DFT results

* BeWN<sub>2</sub> (P6<sub>3</sub>mc): DD-r²SCANH with spin-orbit coupling theoretical bandgap 1.75 eV
* LuAlC (Cmcm): r2SCAN theoretical bandgap 0.00 eV
* Na<sub>2</sub>SiN<sub>2</sub> (Ibam): r2SCAN theoretical bandgap 2.66 eV
* B<sub>4</sub>N<sub>3</sub>F<sub>3</sub> (P-62m): HSE06 theoretical bandgap 5.85 eV
* CsBrCl<sub>2</sub> (Pnma): r²SCAN+rVV10 theoretical bandgap 2.91 eV
* TiGeO<sub>3</sub> (R-3): HSE06 theoretical bandgap 2.09 eV
* LuHO (F-43m): r²SCAN+rVV10 theoretical bandgap 4.03 eV
* Ba<sub>2</sub>NiTiO<sub>5</sub> (Pmmm): HSE06 theoretical bandgap 2.27 eV
* Na<sub>2</sub>LiGa<sub>3</sub>I<sub>12</sub> (I-4): G0W0 with spin-orbit coupling theoretical bandgap 4.71 eV
* LiPb<sub>2</sub>Br<sub>5</sub> (C2/c): DD-r²SCANH with spin-orbit coupling theoretical bandgap 3.71 eV
* Li<sub>2</sub>MgSnTe<sub>4</sub> (I-42m): evGW0 theoretical bandgap 2.48 eV
* TaNb<sub>2</sub>SnH (Ama2): r2SCAN theoretical bandgap 0.00 eV